compound & case & theory & remark & jump distance [Å] & net displacement of the most displaced host atom in the barrier-crossing event [Å] & E_m of that single hop from its higher-energy site (coarser settings) [eV] & diffusion barrier of that individual hop from its more stable site, with coarser settings [eV] \\
\hline
hydrogenated a-SiCN containing 39 atom % H (Si₃₆N₂₂C₂₈H₅₄ supercell) & one H2O molecule, one amorphous cell, at the diffusion path's bottleneck, nearest atom 2 Å from its center in the gas-free matrix, minimum penetrant–matrix distance H–H 1.92 Å & r²SCAN+rVV10 & the glass is a bond-switching model; for the intact gas, which may also react with the glass & 5.2 & 0.3 & 0.23 & 0.25 \\
organosilicate glass (SiCOH) with one methyl group to three Si (modelled as Si30C10O55H30) & one NH3 molecule, at one cell's bottleneck, in a ring of 10 Si and 10 O atoms, centred 0.9 Å from the nearest atom of the undisturbed glass, closest contact H to O 2.10 Å & r²SCAN+rVV10 & the glass is a bond-switching model; a lower path may be missing & 3.2 & 1.4 & 0.12 & 0.65 \\
Si₂N₂O glass & one Ar atom, one simulation cell's bottleneck, Si6N5O1 ring, centered 1.82 Å from the closest atom of the pristine glass, closest contact Ar···N = 2.39 Å & r²SCAN+rVV10 & a learned potential made the glass & 5.5 & 0.6 & 1.33 & 3.75 \\
B/P co-doped amorphous silica (3 B and 2 P per 14 Si, Si₂₈B₆P₄O₇₅ supercell) & one He atom, at the bottleneck of one simulation cell, in a ring of 4 Si, 1 B, 2 P and 7 O atoms, centered 2.03 Å from the nearest atom of the unperturbed glass, shortest contact He–O 2.33 Å & r²SCAN+rVV10 & the glass is a bond-switching model & 2.8 & 0.3 & 0.04 & 0.30 \\